We ran HSE06 on r²SCAN geometries on an O atom (bonded to 1 Ga and 2 Zn; to 1 In, 1 Ga and 2 Zn without the defect; 3.22 Å from the defect) at interstitial H (charge -1; as a hydroxyl; nearest metals Ga at 2.3 Å, Zn at 2.5 Å, Zn at 2.6 Å, In at 3.0 Å and Zn at 3.1 Å) in amorphous InGaZnO4 (cooled at 3 K/ps) (remark: such values missed their lab check; a learned potential made the glass; it may ionize in a larger cell; metals trap two of the electrons, and in HSE06 such forms are almost never as stable as charge +1) and found that its ¹⁷O quadrupolar coupling constant C_Q is 4.54 MHz.